Calculated properties

Formula & System & Functional & Remark & Shortest Cu–Al interatomic distance [angstrom] & Segregation-induced normal expansion of the grain boundary, relative to the undecorated boundary [angstrom] \\
\hline
Cu-decorated Σ3(111)/[1-10] coherent twin GB in fcc-Al & sitting substitutionally on Al positions, solute excess counted as 1.21 solute atoms per nm² & r²SCAN & the solute's site lies off the boundary plane & 2.78 & -0.01 \\